Crystal & System & Theory & Remark & Segregation energy from the fifth atomic layer to an adatom's place (negative if favourable) [eV] & Segregation energy from the fifth atomic layer to the top atomic layer (a site that bears an adatom) (negative if favourable) [eV] & Segregation energy from the fifth atomic layer to the top atomic layer (a threefold site) (negative if favourable) [eV] & Segregation energy from the fifth atomic layer to the third atomic layer (negative if favourable) [eV] \\
\hline
clean GaN(0001)-2×2 with Ga adatoms, strained by −3.0% in its plane & neutral In atom on Ga's site, surface cell area 0.99 nm² & rev-vdW-DF2//r2SCAN+rVV10 & r2SCAN+rVV10 missed its lab check & -1.75 & -0.94 & -0.78 & -0.06 \\